RPBE//rev-vdW-DF2 predicts that atomic F adlayer on Rh(100) (slab area 1.16 × 10⁻¹⁴ cm² per cell) (remark: lies above a mixture of thinner and denser layers in rev-vdW-DF2) has a mean formation energy per adsorbate (16.3 per nm², against F2(g)) of -1.78 eV.
r2SCAN ΔSCF on r2SCAN+rVV10 geometries gives a surface O atom (bonded to 3 Al; 1.3 Å below the adsorbate-free surface's top heavy atom) beside intact adsorbed RuCp2 on bare amorphous Al2O3 (coverage 0.90 per nm²) (remark: its lab check passed, but had no case like this; one small patch, and a learned potential made the glass; a bond of the surface opens) a core-level O 1s binding energy (from the vacuum level of the adsorbate-free surface, calibrated to one measured line) of 537.15 eV, a core-level O 1s binding-energy shift (relative to the substrate's own line) of 0.27 eV, an initial-state part of the O 1s shift (relative to the substrate's own line) of 0.52 eV and a final-state (screening) part of the O 1s shift (relative to the substrate's own line) of -0.25 eV.
r2SCAN+rVV10 gives the Fe(001)/P4mm-PbTiO3(001)/Fe(001) junction in short circuit (17 cation planes thick, ending in TiO2, bcc Fe strained to fit the film, abrupt single-domain model, at the interface that the polarization points away from) (remark: not checked against measurements) a distance from the film's outermost cations to the electrode's first plane of 2.29 Å, a buckling of the electrode's first plane of 0.00 Å, a Bader charge of the nearer half of the electrode of 3.58 e/nm², a mean magnetic moment in the electrode's first plane of 3.10 μB, a mean Bader charge of the film's outermost O of -1.23 e and a greatest height of the film's O beyond its outermost cations of 0.36 Å.
DFT-HSE06 predicts that the complex formed by a H interstitial defect and a Mn-on-Ga substitution (H(i)–Mn(Ga)) in wurtzite GaN in No. 186 (net spin moment: 3 μB for charge +2, 4 μB for charge +1) (remark: the pair isn't bound at some charges; the carrier changes its orbital on the way; from an extrapolated curve; such barriers missed their lab check, and real ones can be far lower) has a classical capture barrier from the configuration-coordinate curves (electron capture at charge +2) of 1.62 eV.
PBEsol on r2SCAN geometries predicts that a Cu-on-Si substitution (Cu(Si)) in cubic RuSi in No. 221 (rich limits from the elemental reference phases or the onset of spontaneous vacancy formation, neglecting secondary compound phases) (remark: not checked against measurements; may not be converged with the cell's size) has a solution energy (Ru-rich, Cu from bulk Cu) of 0.04 eV and a solution energy (Si-rich, Cu from bulk Cu) of 0.96 eV.
r2SCAN molecular dynamics gives the recoil ejection of H from the surface of rearranged form of amorphous InGaZnO4 with OH (kick along the outward normal to the H atom, which has 1 H-O bond to the surface and is outermost, 1.16 nm² cell at 0 K, one trajectory after a recoil of 6.049 eV) (remark: a learned potential made the glass) a force pulling the H back (at 1.67 fs) of 5.28 eV/Å, a force pulling the H back (at 3.85 fs) of 4.33 eV/Å, a force pulling the H back (at 7.53 fs) of 1.49 eV/Å and a force pulling the H back (at 15.1 fs) of 0.15 eV/Å.
r2SCAN+rVV10//rev-vdW-DF2 predicts that CH3O on acac-precovered Ir(211) (1.6 acac/nm²) (1.82 nm² cell, acac: acetylacetonate) (remark: the same calculation in rev-vdW-DF2 missed its lab check on clean surfaces; the layer has a lower arrangement that the search missed; the search may have missed a lower arrangement of the layer; the clean surface's cell may differ in width) has a change in adsorption energy from the clean surface (positive if weaker) of 0.10 eV.
rev-vdW-DF2 on r2SCAN+rVV10 geometries gives one Ga atom on substrate-free monolayer 1H-MoSe2 with a Mo-centred vacancy complex that includes all six Se neighbours, three from each face (remark: the same calculation in r2SCAN+rVV10 missed its lab check; the empty opening is metastable) a binding energy (at its deepest site, against the free atom, positive if bound) of 5.25 eV and an energy relative to an adatom on the pristine sheet (at its deepest site) of -4.12 eV.
r2SCAN+rVV10 predicts that germanium-doped 2H-MoS2 (P63/mmc) at a doping level of 7.7×10²⁰ atoms/cm³ (2.08% S-site substitution) (bulk layered phase, periodic dopants (q = 0), cell fixed to the undoped r2SCAN+rVV10 lattice) (remark: not checked against measurements) has a mean linear lattice strain if the cell were freed of -0.182 %, a lattice strain along c if the cell were freed of -1.170 %, a lattice strain perpendicular to c if the cell were freed of 0.312 %, a linear lattice strain per dopant density of -2.36 Å³ and a calculated change in the band gap from the dopants' lattice strain alone of -0.068 eV.
r2SCAN+rVV10 predicts that the band of the rock of CH3 bonded to C (mixed with the rock of CH2 bonded to C and N; the lower in wavenumber of 2 such; 2 modes per cell) at the reacting site after the step Hf(NEtMe)4 → Hf(NEtMe)3* + NEtMe* on bare α-quartz SiO2(0001), closed by siloxane bridges (1.4 nm² cell) (remark: such values missed their lab check in r2SCAN+rVV10; the product may have lower forms) has a harmonic wavenumber (intensity-weighted mean) of 795 cm-1 and a harmonic wavenumber with D in place of H of 588 cm-1.
DFT-r2SCAN predicts that an In atom (bonded to 4 O; to 5 O without the defect; 2.22 Å from the defect) at an O vacancy holding one H (charge +1; as H on metal; the missing O was bonded to 1 In and 2 Ga; nearest metals Ga at 1.7 Å, In at 2.2 Å, Ga at 2.8 Å, Ga at 3.0 Å and Ga at 3.3 Å) in a-InGaO (In:Ga = 1:5) (remark: such values missed their lab check, which had only other elements; a learned potential made the glass; includes a lasting rearrangement of the glass) has a quadrupole coupling C_Q of ¹¹⁵In of 138 MHz and a field-gradient asymmetry η of 0.25.
LC-ωPBE-D3(BJ)/SMD//B3LYP-D4 with no outer waters and a literature proton hydration energy gives the aqueous half-reaction [WOF3(H2O)2] + e⁻ ⇌ [WF3(OH)2(H2O)]⁻ (remark: the same calculation in ωB97M-V/SMD missed its lab check; the method's mean absolute error on like measurements is 0.44 V; a species may have a lower form) a standard reduction potential vs SHE of -0.94 V.
DFT-r2SCAN gives one impact of a neutral 50 eV Ar atom on pristine TiN(100) (normal incidence, impact parameter 0.63 Å to a topmost N and 1.49 Å to Ti at 0.2 Å below the top, T = 0 K, at maximum force on the projectile) (remark: not checked against measurements; one trajectory, not a mean) a potential energy (relative to the slab at rest and the projectile far away) of 22.59 eV.
DFT-r2SCAN gives polar Pca2₁ Hf0.5Zr0.5O2 with anion-site N at 3.12% and charge-compensating O vacancies at 1.56% of the O sites ((001) film, in-plane biaxial strain -2%, a single quasi-random Hf16Zr16O61N2 configuration) (remark: not checked against measurements) a lattice constant a of 5.157 Å, a lattice constant b of 4.952 Å and a lattice constant c of 5.162 Å.
RPBE//rev-vdW-DF2 predicts that the reaction CH2C(O)O* → CHC(O)O* + H* on Pt(111) has an activation barrier from the adsorbed reactant of 0.44 eV.
ωB97M-V/SMD//B3LYP-D4 gives the fourth transition state in the aqueous cleavage of the Ge-N bond of GeF3-NHGe(OH)3 (a cluster model of the oxidised surface of a nitride of Ge) by acid hydrolysis with H3O⁺ (3 further explicit waters, etchant at 1 mol/L, associative path; at this point: Ge-O forms) a Ge-N Wiberg bond order (bond to the leaving group) of 0.50, an intrinsic atomic orbital charge on the central Ge of 1.86 e, an intrinsic atomic orbital charge on the leaving N of -0.89 e and a Ge-O Wiberg bond order (forming bond) of 0.05.
r2SCAN+rVV10 predicts that the reaction O-Zr(OtBu)3* + H2O → O-Zr(OH)(OtBu)2* + tBuOH (co-reactant's ligand exchange; following O-H* + Zr(OtBu)4 → O-Zr(OtBu)3* + tBuOH; the grafted Zr is bonded to two O of the surface) on monoclinic ZrO2(-111) bearing 4.5 bridging OH per nm² (hydroxylated) (simulation box cross-sectional area: 1.33 nm2) has a highest occupied level of the slab (before the step, relative to vacuum) of -5.96 eV, a lowest unoccupied level of the slab (before the step, relative to vacuum) of -1.59 eV and a change in the cell's outward dipole (at the transition state, from the surface before the step) of 0.05 e Å.
r2SCAN+rVV10 + harmonic transition-state theory on rescaled rev-vdW-DF2 geometries and vibrations gives F out-diffusion at the Al-terminated θ-CuAl2(001) surface (9.6 at./nm² of adsorbed F (7 per simulation cell), weakest-bound atom migrating from the deeper (2.15–5 Å) to the shallower (≤ 2.15 Å) subsurface region, most stable site in each, others as surface spectators) (remark: not checked against measurements; the layer reconstructs the surface, and other reconstructions may be lower; a whole plane shifted sideways, so it may depend on the slab's size; the saddle leads to a state with a displaced host atom) a log10 of the rate constant in s⁻¹ (200 °C) of 7.3, a log10 of the rate constant in s⁻¹ (300 °C) of 8.2 and a log10 of the rate constant in s⁻¹ (400 °C) of 8.9.
TASK on r2SCAN geometries predicts that ZnSe (F-43m) with Li on 3.12% of the Zn sites (6.9×10²⁰ cm⁻³) (periodic array of neutral dopants, at the undoped r2SCAN lattice, no spin-orbit coupling) (remark: not checked against measurements) has a Fermi level below the valence band edge (undoped host with as many holes in rigid bands) of 0.145 eV and a density of states at the Fermi level (undoped host with as many holes in rigid bands) of 7.2e+21 per eV per cm³.
r2SCAN+rVV10 gives PH3 adsorbed at the bare (001) face of monoclinic WO3 (adsorbed as the whole molecule, 0.92 per square nanometre) a deformation energy of the surface of 0.18 eV, a deformation energy of the adsorbate of 0.08 eV, an interaction energy of the deformed adsorbate and surface of -1.16 eV, a nonlocal dispersion term of the adsorption energy of -0.23 eV, a zero-point energy change on adsorption of 0.09 eV and a highest harmonic wavenumber of the adsorbate of 2491 cm-1.
rev-vdW-DF2 predicts that an ordered monolayer of the thiol C10H5F17S (R-SH → RS* + ½ H2, R = 1H,1H,2H,2H-perfluorodecyl) on bare tetragonal W2N(001), of the β-Mo2N type (grafting density 2.18 molecules/nm², 2 per simulation cell) has a number of gauche bonds in the tails of 1 per cell, a mean number of bonds to the surface of 3 per molecule and a mean bond length from the molecule's S to the surface's W of 2.65 Å.
harmonic transition-state theory on optB88-vdW//rev-vdW-DF2 gives HCl(ads) → Cl(ads) + H(ads) on PtSi(011) (Si termination, axes b < a < c) with 7.6 Pt nm⁻² preadsorbed (slab area 1.58 × 10⁻¹⁴ cm² per cell) (remark: the same calculation in rev-vdW-DF2 missed its lab check on clean surfaces' barriers; the layer has a lower arrangement that the search missed; the saddle has no imaginary mode on a rigid slab) a log10 of the reaction probability per collision from the gas (300 °C) of 0.0.
HSE06 on r2SCAN geometries predicts that an O atom (bonded to 3 In and 1 Zn; 3.43 Å from the defect) at an O vacancy holding one H (charge +1; as H on metal; the missing O was bonded to 3 In; nearest metals In at 2.0 Å, In at 2.0 Å, In at 2.2 Å, Zn at 3.3 Å and In at 3.6 Å) in a-InZnO (In:Zn = 5:1) (remark: such values missed their lab check; a learned potential made the glass) has a quadrupole coupling C_Q of ¹⁷O of 2.49 MHz.
harmonic transition-state theory on r2SCAN+rVV10//rev-vdW-DF2 predicts that the reaction Si3H8* → SiH3SiHSiH3* + H* on Si-terminated NiSi2(111) precovered with 5.2 CH2CHCH2 per nm² (1.15 nm² cell) (remark: the same calculation in rev-vdW-DF2 missed its lab check on clean surfaces' barriers; the surface itself rearranges; the layer has a lower arrangement that the search missed; the layer rearranges into a lower form than its reference; the search may have missed a lower arrangement of the layer; the barrier may be too low, as DFT didn't follow the whole path) has a log10 of the forward rate constant in s⁻¹ (200 °C) of -1.7, a log10 of the forward rate constant in s⁻¹ (300 °C) of 0.6, a log10 of the forward rate constant in s⁻¹ (400 °C) of 2.2 and a log10 of the backward rate constant in s⁻¹ (300 °C, per site at unit coverages) of 3.8.
LAK on r2SCAN geometries predicts that an O atom (bonded to 2 In and 1 Ga; 3.16 Å from the defect) at an O vacancy with one H 4.4 Å away (charge +1; as H on metal; the missing O was bonded to 1 In and 2 Ga; the metals nearest to the vacant site are Ga at 2.1 Å, Ga at 2.5 Å, In at 2.7 Å, In at 3.1 Å and Ga at 3.2 Å) in a-InGaO (In:Ga = 2:1) (remark: such values missed their lab check; a learned potential made the glass) has a quadrupole coupling C_Q of ¹⁷O of 4.53 MHz.
PBEsol + harmonic transition-state theory on rescaled r2SCAN geometries and vibrations predicts that Cl migration by the interstitial mechanism in NbB2 in P6/mmm (in the fastest direction, along [001]) (remark: not checked against measurements; the real crystal is probably full of vacancies, unlike this ideal one; the small cell strains the interstitial, raising its energy; the small cell strains the saddle, raising its energy; most of the impurity would be trapped at vacancies, so a measured diffusivity would be lower) has a log10 of the diffusivity in m²/s (100 °C) of -16.9, a log10 of the diffusivity in m²/s (400 °C) of -12.5, a log10 of the diffusivity in m²/s (800 °C) of -10.4, an activation energy of diffusion (Arrhenius slope at 400 °C) of 0.74 eV and a log10 of the diffusion prefactor D0 in m²/s (400 °C) of -6.9.
optB88-vdW//rev-vdW-DF2 gives the reaction NH3* → NH2* + H* on Ru(10-15) precovered with 1.2 dmpd per nm² (1.69 nm² cell, dmpd: 2,4-dimethylpentadienyl) (remark: not checked against measurements) a reaction energy (each species adsorbed separately) of -0.53 eV.
HSE06 on r2SCAN geometries gives an In atom (bonded to 5 O; to 6 O without the defect; 2.49 Å from the defect) at an O vacancy with one H 3.3 Å away (charge -1; as H on metal; the missing O was bonded to 3 In and 1 Zn; the metals nearest to the vacant site are In at 1.8 Å, In at 1.9 Å, In at 2.0 Å, In at 3.4 Å and In at 3.5 Å) in amorphous In-Zn oxide (In:Zn = 2:1) (remark: such values missed their lab check, which had only other elements; a learned potential made the glass; metals trap two of the electrons, and in HSE06 such forms are almost never as stable as charge +1) a quadrupole coupling C_Q of ¹¹⁵In of 192 MHz.
HSE06-D3(BJ)//r2SCAN+rVV10 gives the reaction SiH2Cl* → SiH2* + Cl* (decomposition of an adsorbed fragment; the group's Cl moves to a surface Si atom that is three or more bonds from its site, and its Si atom bonds to a surface Si atom that is two bonds from its site) at the two atoms of one dimer (Si-SiH2Cl and Ge-Cl) on otherwise clean silicon (001)-(2×1) surface (slab model with a 2.36 nm² lateral cell) (remark: r2SCAN+rVV10 missed its lab check on barriers; a state with two lone dangling bonds may have a lower, spin-polarized form; the reference surface relaxed to a lower form) an activation barrier of 0.55 eV and a reverse barrier of 1.02 eV.
r2SCAN-D4/SMD//B3LYP-D4 with 12 explicit outer waters gives the dissociation of [Ba(C2H4NO2)(H2O)8]⁺ into [Ba(C2H4NO2)(OH)(H2O)6], H2O and H⁺ in water (ligand, in any protonation state: glycinate) (remark: the same calculation in ωB97M-V/SMD missed its lab check; the method's mean absolute error on like measurements is 2.6 log units) a pKa at 25 °C of 12.8.
DFT-r2SCAN predicts that a Ga atom (bonded to 4 O; 2.61 Å from the defect) at interstitial H (charge +1; as a hydroxyl; nearest metals Ga at 2.3 Å, Ga at 2.6 Å, In at 2.6 Å, In at 3.0 Å and Ga at 3.0 Å) in a-In–Ga–Zn–O with cation ratio In:Ga:Zn = 2:3:1 (remark: not checked against measurements; a learned potential made the glass; without the cell's charged background, about 0.2 eV higher per unit of positive charge; with the core hole its sign may differ) has an initial-state Ga 1s binding-energy shift (relative to its element's mean in the defect-free film) of 0.20 eV and an initial-state Ga 1s binding-energy shift (relative to the same atom without the defect) of 0.10 eV.
r2SCAN+rVV10 predicts that the reaction SiH2Cl2(g) + H* → SiH2Cl* + HCl(g) (exchange with a surface group; the molecule's Cl atom bonds to the surface group's H atom, and the rest of the molecule stays on the surface) at a surface N atom on H-covered AlN(000-1) (top layer 75% H-covered, surface cell of 1.00 nm²) (remark: not checked against measurements; a higher saddle may lie on the way) has an activation barrier (from the adsorbed state) of 3.18 eV, a transition-state energy (relative to the separated reactants) of 1.62 eV and a reverse barrier (from the adsorbed products) of 1.74 eV.